compound & symmetry & system & theory & remark & result \\
\hline
amorphous InGaZnO$_4$ cooled from the melt at 270 K/ps & - & O atom (neighbours Ga at 1.86 Å (which has 4 O), Zn at 1.95 Å (4 O), In at 2.09 Å (4 O)), pristine structure from quench run 2 & r2SCAN ΔSCF & not checked against measurements; a learned potential made the glass & core-level O 1s binding-energy shift (relative to its element's mean in the defect-free film) 0.56 eV \\
alpha-Al2O3 & R-3c & interstitial H next to interstitial O, charge +1, atom: O with 1 H at 1.05 Å, 4 Al at 1.91 to 2.29 Å and 1 O at 2.39 Å, 1.1 Å from the defect & r2SCAN ΔSCF & such values missed their lab check & core-level O 1s binding-energy shift (relative to the perfect crystal) 1.91 eV; initial-state part of the O 1s shift (relative to the perfect crystal) 1.91 eV; final-state (screening) part of the O 1s shift (relative to the perfect crystal) 0.00 eV \\
amorphous Al2O3 on amorphous InGaZnO4 & - & O atom (bonded to 1 C at 1.40 Å, 1 Ga at 2.02 Å and 1 Al at 2.03 Å; bonded to the added C; 0.2 Å into the amorphous InGaZnO4 from the interface) at C on O's site with added H (charge +4; spin moment 1 μB; 0.4 Å into the amorphous InGaZnO4 from the interface) in a stack & HSE06 ΔSCF & atoms' shifts narrowly missed their lab check; one small model of the interface; the mean of any spin-split line; includes a wider rearrangement of the stack; atoms move off their sites; a lower structure may be missing & core-level O 1s binding-energy shift (relative to the same atom without the defect) 1.76 eV \\
metal-insulator-metal stack (amorphous HfO$_2$, TiN(001) electrodes, O excess of 5.2 atoms/nm²) & - & O atom (bonded to 2 Hf at 1.96 to 1.97 Å with an angle of 132°; 0.8 Å from the defect's centre; 2.8 Å into the amorphous HfO2 from the electrode's outer plane) at an O vacancy (2.1 Å into the amorphous HfO2 from the electrode's outer plane) in a stack & r2SCAN ΔSCF & atoms' shifts narrowly missed their lab check; one small model of the interface; the stack has a lower, rebuilt form; includes a wider rearrangement of the stack; atoms move off their sites & core-level O 1s binding-energy shift (relative to the same atom without the defect) -0.69 eV \\
amorphous In-Zn-O with In:Zn = 1:1 & - & O atom (of a hydroxyl; neighbours Zn at 1.96 Å (which has 4 O), Zn at 2.03 Å (5 O), Zn at 2.07 Å (5 O); H at 1.017 Å; 1.02 Å from the defect) at interstitial H (charge +1; as a hydroxyl; nearest metals Zn at 2.2 Å, Zn at 2.4 Å, Zn at 2.5 Å, In at 2.6 Å and In at 2.7 Å) & LAK ΔSCF on r2SCAN geometries & a learned potential made the glass; includes a lasting rearrangement of the glass; without the cell's charged background, about 0.2 eV higher per unit of positive charge & core-level O 1s binding-energy shift (relative to its element's mean in the defect-free film) 1.42 eV \\
SiO$_2$ on polar-face GaN & - & O atom (bonded to 1 H at 0.98 Å, 1 Si at 1.68 Å and 1 Ga at 1.92 Å; bonded to the added H; 2.9 Å into the amorphous SiO2 from the interface at the N face (000-1) of GaN) at interstitial H (charge +1; 3.6 Å into the amorphous SiO2 from the interface at the N face (000-1) of GaN) in a stack & PBEsol ΔSCF on HSE06 geometries & atoms' shifts narrowly missed their lab check; one small model of the interface & core-level O 1s binding-energy shift (relative to the same atom without the defect) 3.31 eV; initial-state part of the O 1s shift (relative to the same atom without the defect) 2.86 eV; final-state (screening) part of the O 1s shift (relative to the same atom without the defect) 0.45 eV \\
bare, unpassivated NiSi(010) (space group No. 62, Pnma setting, b shortest) & - & O atom (bonded to C) of intact adsorbed CO, adsorbate coverage of 0.89 per nm² & RPBE ΔSCF on r2SCAN+rVV10 geometries & not checked against measurements; the thin slab distorts; the surface is metastable, as it has a lower form & core-level O 1s binding-energy shift (relative to O bonded to C in gaseous CO, after adding the adsorbate-free surface's work function) -5.30 eV \\
HfSiO4 on Si(001) & - & O atom (bonded to 1 Si at 1.61 Å and 1 Hf at 1.98 Å with an angle of 148°; 5.4 Å into the amorphous HfSiO4 from the interface) in a stack & r2SCAN ΔSCF on HSE06 geometries & atoms' shifts narrowly missed their lab check; one small model of the interface & core-level O 1s binding-energy shift (relative to the mean line inside the amorphous HfSiO4) -0.55 eV \\
amorphous In-Ga-Zn oxide (In:Ga:Zn = 3:1:2) & - & O atom (neighbours Ga at 1.82 Å (which has 4 O), Zn at 1.93 Å (4 O), Zn at 1.97 Å (4 O); 3.84 Å from the defect) at an O vacancy holding one H (charge -1; as H on metal; the missing O was bonded to 2 In and 1 Ga; nearest metals Ga at 1.8 Å, In at 2.2 Å, In at 2.4 Å, Ga at 3.4 Å and Zn at 3.5 Å) & LAK ΔSCF on r2SCAN geometries & not checked against measurements; a learned potential made the glass; it may ionize in a larger cell; metals trap two of the electrons, and in HSE06 such forms are almost never as stable as charge +1; without the cell's charged background, about 0.2 eV higher per unit of positive charge & core-level O 1s binding-energy shift (relative to its element's mean in the defect-free film) -0.30 eV \\
Si(001)–SiO$_2$ interface model 4 & - & O atom (bonded to 1 Si at 1.53 Å; 0.0 Å from the defect's centre; 7.5 Å into the amorphous SiO2 from the interface) at an O dangling bond (backed by one Si) (charge -1; 7.5 Å into the amorphous SiO2 from the interface) in a stack & HSE06 ΔSCF & atoms' shifts narrowly missed their lab check; one small model of the interface & core-level O 1s binding-energy shift (relative to the mean line inside the amorphous SiO2 without the defect) -5.45 eV \\
amorphous In-Zn-O with In:Zn = 1:3 & - & O atom (neighbours Zn at 1.86 Å (which has 4 O), Zn at 1.90 Å (4 O), Zn at 1.92 Å (4 O); 3.65 Å from the defect) at interstitial H (charge -1; as H on metal; nearest metals Zn at 1.7 Å, Zn at 1.7 Å, Zn at 2.5 Å, Zn at 2.7 Å and Zn at 2.8 Å) & r2SCAN ΔSCF & not checked against measurements; a learned potential made the glass; usually not the lowest form at this charge; without the cell's charged background, about 0.2 eV higher per unit of positive charge & core-level O 1s binding-energy shift (relative to its element's mean in the defect-free film) -0.89 eV \\
o-Hf$_{0.5}$Zr$_{0.5}$O$_2$(100) on a-SiO$_2$ & - & O atom (bonded to 1 H at 0.96 Å, 1 Si at 1.67 Å and 1 Zr at 2.32 Å; bonded to the added H; 0.9 Å into the amorphous SiO2 from the interface) at interstitial H (charge +1; 1.4 Å into the amorphous SiO2 from the interface) in a stack & PBEsol ΔSCF on HSE06 geometries & atoms' shifts narrowly missed their lab check; one small model of the interface; the alloy is an ordered stand-in; includes this model's interface dipole & core-level O 1s binding-energy shift (relative to the mean line inside the orthorhombic Hf0.5Zr0.5O2 without the defect) 2.79 eV; initial-state part of the O 1s shift (relative to the mean line inside the orthorhombic Hf0.5Zr0.5O2 without the defect) 1.32 eV; final-state (screening) part of the O 1s shift (relative to the mean line inside the orthorhombic Hf0.5Zr0.5O2 without the defect) 1.47 eV \\
a-In–Ga–Zn–O with cation ratio In:Ga:Zn = 1:1:4 & - & O atom (neighbours Ga at 1.84 Å (which has 3 O), Ga at 1.89 Å (4 O), In at 2.14 Å (2 O); 3.08 Å from the defect) at an O vacancy holding one H (charge -1; as H on metal; the missing O was bonded to 1 Ga and 2 Zn; nearest metals Ga at 1.9 Å, Zn at 2.0 Å, Zn at 2.5 Å, Zn at 3.5 Å and Zn at 3.6 Å) & LAK ΔSCF on r2SCAN geometries & not checked against measurements; a learned potential made the glass; metals trap two of the electrons, and in HSE06 such forms are almost never as stable as charge +1; includes a lasting rearrangement of the glass; without the cell's charged background, about 0.2 eV higher per unit of positive charge & core-level O 1s binding-energy shift (relative to its element's mean in the defect-free film) 0.35 eV \\
a-In–Ga–Zn–O with cation ratio In:Ga:Zn = 4:2:3 & - & O atom (neighbours In at 2.01 Å (which has 4 O), In at 2.17 Å (6 O), In at 2.30 Å (6 O), Zn at 2.32 Å (5 O); 2.28 Å from the defect) at an O vacancy (charge +2; the missing O was bonded to 2 In and 1 Zn; nearest metals Zn at 2.0 Å, In at 2.4 Å, In at 2.6 Å, In at 3.1 Å and Zn at 3.1 Å) & LAK ΔSCF on r2SCAN geometries & not checked against measurements; a learned potential made the glass; without the cell's charged background, about 0.2 eV higher per unit of positive charge & core-level O 1s binding-energy shift (relative to its element's mean in the defect-free film) 0.14 eV \\
TaN(100) (cubic, clean, distorted) & - & O atom (in CO; bonded to C, and to Ta of the surface) of reacted CO (turned into CNO (with N from the slab, on Ta)), adsorbate coverage of 0.65 per nm² & RPBE ΔSCF on r2SCAN+rVV10 geometries & not checked against measurements; the thin slab distorts; the surface is metastable, as it has a lower form; includes a rearrangement of the slab; the slab is probably too thin, so it may be 0.4 eV off; other products may be lower & core-level O 1s binding-energy shift (relative to O bonded to C in gaseous CO, after adding the adsorbate-free surface's work function) -5.88 eV \\
low quartz (silicon(IV) oxide) & - & Y at the Si position, charge -1, atom: O with 1 Si at 1.57 Å and 1 Y at 2.09 Å, 2.1 Å from the defect & HSE06 ΔSCF on r2SCAN geometries & such values missed their lab check & core-level O 1s binding-energy shift (relative to the perfect crystal) -2.92 eV \\
bare Ir(111) slab & - & O atom (in CO; bonded to C) of the adsorbed product of the step CoCp(CO)2 → Co(C5H5)(CO)* + CO*, adsorbate coverage of 0.98 per nm² & RPBE ΔSCF on r2SCAN+rVV10 geometries & not checked against measurements; the product may have lower forms & core-level O 1s binding-energy shift (relative to O bonded to C in gaseous CoCp(CO)2, after adding the adsorbate-free surface's work function) -3.35 eV \\
Hf0.5Zr0.5O2/SiO2 on Si(001) & - & O atom (bonded to 2 Si at 1.60 to 1.64 Å with an angle of 140°; 3.5 Å from the defect's centre; 0.8 Å into the amorphous SiO2 from the Si/SiO2 interface at the channel's lower face) at a Si dangling bond (backed by three Si) (charge 0; spin moment 1 μB; 0.7 Å into the Si from the Si/SiO2 interface at the channel's lower face) in a stack & HSE06 ΔSCF & atoms' shifts narrowly missed their lab check; one small model of the interface; the mean of any spin-split line & core-level O 1s binding-energy shift (relative to the mean line inside the amorphous SiO2 on the channel's upper face without the defect) -0.79 eV \\
clean AlN(10$\bar{1}$0) & - & O atom (in O2; bonded to O, and to Al of the surface; one of 2 alike) of reacted H2O2 (split into O2 (on Al) and 2 × H (on N)), adsorbate coverage of 1.08 per nm² & PBEsol ΔSCF on r2SCAN+rVV10 geometries & not checked against measurements; other products may be lower; less sure, as electrons probably drifted into a level that the hole pulls down & core-level O 1s binding-energy shift (relative to O bonded to H and O in gaseous H2O2) -5.29 eV \\
amorphous In$_3$GaZn$_2$O$_8$ capped with amorphous Al$_2$O$_3$ & - & O atom (bonded to 1 Sn at 2.11 Å and 2 In at 2.15 to 2.22 Å; bonded to the added Sn; 6.7 Å into the amorphous In3GaZn2O8 from the interface) at Sn on In's site with added H (charge +2; 7.1 Å into the amorphous In3GaZn2O8 from the interface) in a stack & PBEsol ΔSCF on HSE06 geometries & atoms' shifts narrowly missed their lab check; one small model of the interface & core-level O 1s binding-energy shift (relative to the same atom without the defect) 0.96 eV; initial-state part of the O 1s shift (relative to the same atom without the defect) 0.94 eV; final-state (screening) part of the O 1s shift (relative to the same atom without the defect) 0.02 eV \\
amorphous In-Ga-O with In:Ga = 1:5 & - & O atom (of a hydroxyl; neighbours Ga at 1.94 Å (which has 5 O), In at 2.18 Å (5 O); H at 0.965 Å; 0.96 Å from the defect) at interstitial H (charge -1; as a hydroxyl; nearest metals Ga at 2.4 Å, Ga at 2.7 Å, In at 2.7 Å, Ga at 2.9 Å and Ga at 3.6 Å) & r2SCAN ΔSCF & a learned potential made the glass; metals trap two of the electrons, and in HSE06 such forms are almost never as stable as charge +1; includes a lasting rearrangement of the glass; without the cell's charged background, about 0.2 eV higher per unit of positive charge & core-level O 1s binding-energy shift (relative to its element's mean in the defect-free film) 0.80 eV \\
monoclinic HfO2(001) on amorphous SiO2 & - & O atom (bonded to 1 Si at 1.63 Å and 1 Hf at 1.97 Å with an angle of 137°; bonded to the added Hf; 2.4 Å into the amorphous SiO2 from the interface) at interstitial Hf (charge +2; 1.0 Å into the amorphous SiO2 from the interface) in a stack & PBEsol ΔSCF on HSE06 geometries & atoms' shifts narrowly missed their lab check; one small model of the interface; includes a wider rearrangement of the stack; atoms move off their sites & core-level O 1s binding-energy shift (relative to the same atom without the defect) -0.52 eV; initial-state part of the O 1s shift (relative to the same atom without the defect) 0.34 eV; final-state (screening) part of the O 1s shift (relative to the same atom without the defect) -0.86 eV \\
amorphous InGaZn$_4$O$_7$ capped with amorphous Al$_2$O$_3$ & - & O atom (bonded to 2 Al at 1.84 to 1.89 Å and 1 Zn at 1.87 Å; 3.2 Å from the defect's centre; 0.3 Å into the amorphous Al2O3 from the interface) at C on O's site with added H (charge +3; 1.8 Å into the amorphous InGaZn4O7 from the interface) in a stack & r2SCAN ΔSCF on HSE06 geometries & atoms' shifts narrowly missed their lab check; one small model of the interface; includes a wider rearrangement of the stack; a lower structure may be missing; includes this model's interface dipole & core-level O 1s binding-energy shift (relative to the mean line inside the amorphous InGaZn4O7 without the defect) 0.57 eV \\
amorphous Ga-Zn-O with Ga:Zn = 2:1 & - & O atom (neighbours Ga at 1.80 Å (which has 4 O), Zn at 1.89 Å (4 O), Zn at 1.93 Å (4 O); 3.23 Å from the defect) at interstitial H (charge -1; as H on metal; nearest metals Ga at 1.6 Å, Ga at 2.1 Å, Ga at 2.9 Å, Zn at 3.1 Å and Zn at 3.2 Å) & HSE06 ΔSCF on r2SCAN geometries & not checked against measurements; a learned potential made the glass; usually not the lowest form at this charge; includes a lasting rearrangement of the glass; without the cell's charged background, about 0.2 eV higher per unit of positive charge & core-level O 1s binding-energy shift (relative to its element's mean in the defect-free film) -0.89 eV \\